First-principles data

When chalcopyrite MgN2Si (uniaxially strained by -2.25% along [110]) is calculated with PBE, the mean lateral strain ε_lat is 0.783 %.
We ran PBE on rhombohedral Al2InN7Sc4 (R3m) (uniaxially strained by +0.75% along [1-100]) and found that its mean lateral strain ε_lat is -0.176 %.
When beta-tin Si (I41/amd) (uniaxially strained by +4.5% along [110]) is calculated with PBEsol, the mean lateral strain ε_lat is -1.385 %.
When MgZnSe2 (P3m1) (+0.5% uniaxial strain along [1-100]) is calculated with PBE, the mean lateral strain ε_lat is -0.155 %.
We ran PBEsol on hexagonal MoN2W (P63/mmc) (uniaxially strained by +3% along [1-100]) and found that its mean lateral strain ε_lat is -0.751 %.
When trigonal CdHgSTe (P3m1) (uniaxially strained by +1.5% along [11-20]) is calculated with PBEsol, the mean lateral strain ε_lat is -0.544 %.
When trigonal AlGa3N4 (P3m1) (uniaxially strained by -2.25% along [0001]) is calculated with PBE, the mean lateral strain ε_lat is 0.446 %.
We ran PBEsol on rhombohedral CNTiV (R3m) (uniaxially strained by -1% along [1-100]) and found that its mean lateral strain ε_lat is 0.245 %.
When trigonal C3Ta2Zr (P-3m1) (uniaxially strained by +2.4% along [0001]) is calculated with r2SCAN, the mean lateral strain ε_lat is -0.560 %.
When hexagonal SeTeZr (P-6m2) (uniaxially strained by -1% along [11-20]) is calculated with PBE+D3(BJ), the mean lateral strain ε_lat is 0.384 %.
We ran PBEsol on tetragonal AsBaCdF (P4/nmm) (uniaxially strained by +3% along [001]) and found that its mean lateral strain ε_lat is -0.739 %.
When BaPbSn2O6 (P4/mmm) (+1.6% uniaxial strain along [110]) is calculated with r2SCAN, the mean lateral strain ε_lat is -0.389 %.
When tetragonal Nb2O9Pb3Zr (P4mm) (uniaxially strained by -0.8% along [001]) is calculated with PBEsol, the mean lateral strain ε_lat is 0.218 %.
We ran PBEsol on xenotime-type O4PSc (uniaxially strained by -0.75% along [110]) and found that its mean lateral strain ε_lat is 0.266 %.
We ran PBEsol on trigonal AlGa3P4 (P3m1) (uniaxially strained by +2% along [0001]) and found that its mean lateral strain ε_lat is -0.340 %.
We ran PBEsol on Sb4TeSe (P-3m1) (+0.75% uniaxial strain along [0001]) and found that its mean lateral strain ε_lat is -0.245 %.
We ran PBE on trigonal LaO3Y (P3m1) (uniaxially strained by -1.5% along [1-100]) and found that its mean lateral strain ε_lat is 0.774 %.
When TiSiC2 (R3m) (+1.6% uniaxial strain along [0001]) is calculated with PBEsol, the mean lateral strain ε_lat is -0.335 %.
We ran PBE on tetragonal BaFe2As2 (I4/mmm) (+2% uniaxial strain along [110]) (remark: doubtful) and found that its mean lateral strain ε_lat is -0.600 %.
When trigonal Ge2Te5Ti2 (P-3m1) (uniaxially strained by +3% along [11-20]) is calculated with rev-vdW-DF2, the mean lateral strain ε_lat is -0.872 %.
We ran PBE on TiMo2Si2C5 (R3m) (+4.5% uniaxial strain along [1-100]) and found that its mean lateral strain ε_lat is -1.202 %.
When BiSbTe2 (P3m1) (-1.2% uniaxial strain along [1-100]) is calculated with PBE+D3(BJ), the mean lateral strain ε_lat is 0.391 %.
When trigonal Se4SnV (P-3m1) (uniaxially strained by -2% along [11-20]) is calculated with PBE+D3(BJ), the mean lateral strain ε_lat is 0.578 %.
We ran PBEsol on rhombohedral Ag4AsSbSr (R3m) (uniaxially strained by -0.8% along [0001]) and found that its mean lateral strain ε_lat is 0.141 %.